formula; system; theory; remark; formation energy referenced to solid Rh and gas-phase CH4, H2O and H2 [eV]
RhO(chd) adsorbed on Rh(211); chd: 1,3-cyclohexadiene; optB88-vdW//rev-vdW-DF2; the same calculation in rev-vdW-DF2 missed its lab check; 4.46